Cs6I3Cl2F (C2/m) was studied in r2SCAN+rVV10, where its energy of formation equals -2.1 eV per atom.

Within r2SCAN, TbPd2Ge (#62) is found to have a volume of 18 Å³ per atom.